Q: What does transition-state theory on optB88-vdW//r²SCAN+rVV10 give for the reaction O-H* + MoF6 → O-MoF5* + HF on aminated m-HfO2(001) slab carrying bridge-bonded NH2 (3.8 nm⁻²) and bridge-bonded OH (3.8 nm⁻²) (1.06 nm² periodic slab, gas held at 10 Pa) (remark: not checked against measurements; the slab has a lower form)?
A: The Arrhenius desorption energy E_des of the gaseous product, T = 250 °C is 0.59 eV and the log10 k in s⁻¹ for the product desorption step at 250 °C is 10.7.